Q: What does DFT-HSE06 give for the (100) surface plane of tetragonal ordered SrSe₀.₈Te₀.₂ (I4/m) (film thickness 14.9 Å)?
A: The computed smallest direct gap is 3.013 eV.